compound; space group; method; E_form [eV/atom]
Ca3La2Zn4Te3; P-3m1, No. 164; r²SCAN; -1.11
Li2SnAs2; Cmc21; r²SCAN; -0.47